Computed values

[r2SCAN] InGaZnO₄ in the amorphous phase, Ga atom (bonded to 5 O; to 4 O without the defect; 3.22 Å from the defect) at an O vacancy holding one H (charge +1; as H on metal; the missing O was bonded to 2 Ga and 2 Zn; nearest metals Zn at 1.7 Å, Ga at 1.7 Å, Ga at 2.3 Å, Zn at 2.6 Å and Zn at 3.6 Å) (remark: such values missed their lab check; a learned potential made the glass): ⁷¹Ga NMR quadrupolar coupling parameter C_Q = 29.8 MHz, quadrupole asymmetry parameter η = 0.31
[r2SCAN+rVV10] bare ruthenium(0001), reaction Hf(NMe2)4 → C8H23HfN4* + H* (by C-H scission; Hf(NMe2)4 = tetrakis(dimethylamido)hafnium) at a full inhibitor layer of C6H6 (bound by C6H6 → C6H6*; 2.5 per nm²), less one molecule per cell,, slab cell with a surface area of 1.57 nm² (remark: an unconfirmed saddle; the inhibitors move aside, over an unknown barrier): net Bader charge of the reacting C atom at the TS = 0.31 e, net Bader charge of the reacting H atom at the TS = -0.11 e
[rev-vdW-DF2//r2SCAN+rVV10] amorphous Si₃N₄ with 4.3×10¹⁴ cm⁻² NH₂ and 4.3×10¹⁴ cm⁻² NH, reaction N-H* + Hf(MeCp)2Me2 → N-Hf(MeCp)2Me* + CH4 (Hf(MeCp)2Me2 = dimethylbis(methylcyclopentadienyl)hafnium) at a full inhibitor layer of acetylacetone (enol) (bound by Hacac + NH2* → C5H7O2* + NH3; 3.4 per nm²), slab cell with a surface area of 1.16 nm² (remark: not checked against measurements; from a constrained structure, not a true saddle; its edge-sharing tetrahedra may be unusually reactive; one patch of a glass that a learned potential made; the slab has a lower form): transition-state energy referenced to the reactants at infinite separation = 7.88 eV, barrier height measured from the adsorbed state = 8.57 eV, increase in TS energy caused by the inhibitor, relative to the uninhibited surface, each at its best site = 7.65 eV
[HSE06-D3(BJ)//r2SCAN+rVV10 with a CCSD(T) cluster correction] a-SiO₂ (4.1 Si-CH₃/nm²), etch step (*O)2Si(CH3)2 + HF(g) → (*O)SiF(CH3)2 + *OH (HF breaking the Si-O back bond), Si site, starting coordination 2 O (1.64, 1.65 Å) + 2 C (1.84, 1.85 Å), rupture of the 1.65 Å bond, lateral cell area 1.45 nm² (remark: not checked against measurements; one patch of a glass that a learned potential made; one site of one small amorphous model): adsorption energy E_ads before reaction (negative = exothermic) = -0.37 eV
[PBEsol] hydroxylated monoclinic HfO2(-111), with 2.3 terminal OH and 2.3 bridging OH per nm², band of the antisymmetric C-H stretch of CH3 bonded to Si (6 modes per cell) at the reacting site after the step O-H* + SiMe3Cl → O-SiMe3* + HCl, 1.3 nm² cell (remark: such values missed their lab check in r2SCAN+rVV10; the product may have lower forms): intensity-weighted mean harmonic frequency = 3029 cm⁻¹
[ωB97M-V/SMD//B3LYP-D4] HF-mediated Si–O bond scission in the SiO₂ model cluster Si(OH)₃-OSi(OH)₃ in water, 3 additional explicit water molecules, 1 M etchant, associative mechanism (remark: this method missed its lab check): Gibbs free energy of activation ΔG‡ at 25 °C for the greatest climb from the reactants or any previously reached minimum = 58.3 kJ mol⁻¹, log10 of the Eyring rate constant per bond (s⁻¹) at 25 °C and 1 M etchant = 2.6, log_10 of the second-order transition-state theory rate constant per bond in M⁻¹ s⁻¹ (25 °C, dilute limit) = 2.6
[r2SCAN-D4//ωB97X-D3(BJ)] gas-phase EI fragmentation IrH(CO) + e⁻ → [Ir(CO)]⁺ + H + 2e⁻ (remark: not checked against measurements; includes a large, rough spin-orbit shift): Eth (thermochemical, 0 K) = 11.53 eV
[LAK on r2SCAN geometries] In-Ga-Zn oxide (amorphous, 2:1:1 metal atomic ratio), Zn atom (bonded to 4 O; 2.95 Å from the defect) at interstitial H (charge +1; as a hydroxyl; nearest metals Ga at 2.4 Å, In at 2.7 Å, In at 2.8 Å, Ga at 2.9 Å and Zn at 3.0 Å) (remark: such values missed their lab check; a learned potential made the glass): zinc-67 quadrupolar coupling C_Q = -25.4 MHz
[LAK on r2SCAN geometries] non-crystalline In-Ga oxide of metal composition In:Ga = 2:1, O atom (bonded to 3 In and 1 Ga; 2.48 Å from the defect) at interstitial H (charge -1; as a hydroxyl; nearest metals In at 2.5 Å, Ga at 2.5 Å, In at 2.6 Å, In at 2.6 Å and In at 2.9 Å) (remark: such values missed their lab check; a learned potential made the glass; it may ionize in a larger cell; metals trap two of the electrons, and in HSE06 such forms are almost never as stable as charge +1; includes a lasting rearrangement of the glass): oxygen-17 quadrupolar coupling C_Q = 2.35 MHz
[r2SCAN] an O vacancy near the interface of Si4O5N2 on Si(001), 0.3 Å into the amorphous Si4O5N2 from interface 1, total charge 0, reaction: Si-Si + NH3 → Si-NH2 + H-Si (remark: one path at one site in one model; an end point may not be fully relaxed; more than one step, with one saddle converged; not checked against measurements): forward reaction barrier = 2.04 eV, Ea,rev = 2.74 eV
[transition-state theory on rev-vdW-DF2//r2SCAN+rVV10] clean Si(001)-2x1, reaction SiH4(g) → SiH3* + H* (dissociative adsorption) at neighbouring atoms of two dimers in one row (bare Ge and bare Ge), lateral cell area of 2.36 nm² (remark: r2SCAN+rVV10 missed its lab check on barriers; a state with two lone dangling bonds may have a lower, spin-polarized form): log₁₀ of the first-order rate constant for reaction from the adsorbed state, in s⁻¹, at 800 °C = 9.5
[transition-state theory on r2SCAN+rVV10] Si(100)-(2×1), with one H on each dimer atom, etch step H2O2(g) → H2O (near the surface, with no covalent bond to it) + O (on its neighbour Si and the site's own Si), with the surface's Si-Si (the named bond) parted (the first reaction of H2O2 near the Si-Si back bond of (*Si)SiF3; once the site has reacted with 2 HF), 1.18 nm² cell (remark: this method missed its lab check on barriers; another bond may react more easily): log10 of the reaction rate per free site (s⁻¹) from the gas at 1 Torr and 25 °C = -1.6, log10 of the reaction rate per free site (s⁻¹) from the gas at 1 Torr and 250 °C = -0.2, log10 of the reaction rate per free site (s⁻¹) from the gas at 1 Torr and 600 °C = 0.7, log10 of the first-order rate constant in s⁻¹ for reaction of the adsorbed reactant at 25 °C = 3.4, log10 of the first-order rate constant in s⁻¹ for reaction of the adsorbed reactant at 250 °C = 6.9, log10 of the first-order rate constant in s⁻¹ for reaction of the adsorbed reactant at 600 °C = 8.8
[r2SCAN] amorphous Ta2N (remark: not checked against measurements; a learned potential made the glass): density = 14.87 g/cm³, rough bulk modulus = 240 GPa
[harmonic transition-state theory on r2SCAN+rVV10//rev-vdW-DF2] the reaction MoO(C2H4)F3* → MoOF3* + C2H4* on Mo(110) (remark: the same calculation in rev-vdW-DF2 missed its lab check on barriers): log₁₀ of the forward rate constant kf (s⁻¹) at 200 °C = 10.7, log₁₀ of the forward rate constant kf (s⁻¹) at 300 °C = 11.0, log₁₀ of the forward rate constant kf (s⁻¹) at 400 °C = 11.3, log10 of the backward rate constant in site⁻¹ s⁻¹ at 300 °C and unit coverages = 6.7